Formula & Space group & Functional & Bulk modulus B$_{0}$ [GPa] \\
\hline
In5As3S2O & Pmm2 & PBEsol & 37 \\
Zr$_{4}$AuIn$_{3}$ & P4/mmm & PBEsol & 112 \\
CoIr$_{2}$NiSi$_{2}$ & I$\bar{4}$ & PBEsol & 230 \\
LaY$_{4}$ & I4/m & PBEsol & 39 \\
ordered Hf$_{1.5}$Zr$_{0.5}$Al & P$\bar{3}$m1 & PBEsol & 116 \\
MgIn$_{2}$Te$_{4}$ & P$\bar{4}$2m & PET-OMat-S (machine-learned potential) & 22 \\
MgY$_{3}$S & Pm$\bar{3}$m & MACE-MPA-0 (machine-learned potential) & 60 \\
Ba$_{3}$GeO & Pm$\bar{3}$m & MACE-MPA-0 (machine-learned potential) & 41 \\